{"formula": "Pt3Cd3Sn2", "sg": "Pmm2, No. 25", "xc": "DFT-PBE", "a-axis lattice constant [Å]": 3.433, "unit cell dimension b [Å]": 8.223, "lattice constant c [Å]": 6.071, "mass per unit volume [g/cm³]": 11.24, "avg. NN distance r_NN [Å]": 2.730, "shortest Pt–neighbor distance in the first coordination shell [Å]": 2.646}
{"formula": "2H-AuAlO2", "sg": "P63/mmc", "xc": "DFT-PBEsol", "static relative permittivity": 13.0}